First-principles data

gaseous BiH2(vinyl) was studied in PBE0-D3(BJ), where its R(Bi-H), central atom-ligand equals 1.790 Å, its R(Bi-C), central atom-ligand equals 2.228 Å, its intrinsic atomic orbital charge on the central Bi equals 0.44 e and its net Bader charge on the Bi center equals 0.91 e.
Within ωB97X-D3(BJ), gaseous BiH⁺ (doublet, cation of: bismuth monohydride) is found to have a distance between Bi and H of 1.773 Å.